Simulation summary

When tetragonal Sr$_{3}$Fe$_{2}$O$_{4}$Cl$_{2}$ [I4/mmm, no. 139] is calculated with r2SCAN+U, the electrons per atom (filled shells, Fe 3d) is 6.1, the band centre from the valence band top (filled shells, Fe 3d) is -3.75 eV, the electrons per atom (filled shells, O 2p) is 5.3, the band centre from the valence band top (filled shells, O 2p) is -2.92 eV, the electrons per atom (filled shells, Cl 3p) is 5.7 and the band centre from the valence band top (filled shells, Cl 3p) is -3.82 eV.
When Cs10O3Br4 [I4/mmm] is calculated with r2SCAN+rVV10, the hole mass (in the ab plane) is 0.94 m_e.
When SrLaPt2 [Amm2] is calculated with DFT-r2SCAN, the states at the Fermi level per eV per atom of its element (Sr 4d) is 0.45, the states at the Fermi level per eV per atom of its element (La 5d) is 0.83, the states at the Fermi level per eV per atom of its element (La 4f) is 0.075 and the states at the Fermi level per eV per atom of its element (Pt 5d) is 0.11.
We ran DFT-r2SCAN on tetragonal MgCoIn$_{4}$ [I4/mcm, no. 140] and found that its log moment slope with log volume is 2.93 and its hydrostatic bulk modulus is 55.9 GPa.